Calculated properties

With DFT (PBE), we obtain for the neutral point defect Va_Sn (site 1 of 2) in PbSn4Te5 [I4/mmm] (relative to the pure elements, supercell of 30 atoms) a formation energy of 1.5 eV.

Calculations on the neutral point defect As_Bi in BiInAsSb [R3m] (relative to the pure elements, supercell of 28 atoms) with MACE-MPA-0 (machine-learned potential) yield a formation energy of 0.1 eV.

With PET-OMat-S (machine-learned potential), we obtain for the neutral point defect Va_Na (site 2 of 2) in NaO (disodium peroxide) [P-62m] (36-atom cell, Na-rich growth conditions) a formation energy of 2.1 eV.

With DFT (r2SCAN), we obtain for a neutral P-on-As antisite in Al2PAs [P-4m2] (32-atom cell, from the pure elements) (remark: doubtful: it includes the strain energy of another functional's geometry) a formation energy of -0.2 eV.

Calculations on a neutral N vacancy (site 1 of 6) in InGa5N6 [P3m1] (36-atom cell, from the pure elements) with PET-OMat-S (machine-learned potential) yield a formation energy of 2.4 eV.

Calculations on a neutral Cs vacancy in CsCl-type CsH [Pm-3m] (32-atom cell, H-rich) with DFT (PBE) yield a formation energy of 1.7 eV.

With r2SCAN+D3(BJ), we obtain for the neutral point defect Va_Pt (next to 1 S, 3 Se and 2 Te) in Pt3TeSSe4 [Cm] (relative to the pure elements, supercell of 27 atoms) (remark: doubtful: the cell, or its vacuum, may be too small for this result) a formation energy of 2.0 eV.

With PET-MAD-S 1.6 (machine-learned potential), we obtain for the neutral point defect Hf_Sn (site 2 of 2) in HfSn3O8 [Cmmm] (relative to the pure elements, supercell of 24 atoms) a formation energy of -5.8 eV.